First-principles data

BEEF-vdW on rev-vdW-DF2 geometries gives an ordered monolayer of the thiol C12H26S (R-SH → RS* + ½ H2, R = dodecyl) on Cu(100) (clean surface) (5.26 molecules/nm², 2 per cell) (remark: not checked against measurements) a Φ_bare of 4.74 eV.